DFT results

InGa2N3 [I-4m2], (001) in-plane biaxial strain of -2% / HSE06@PBE / calculated bandgap energy 1.82 eV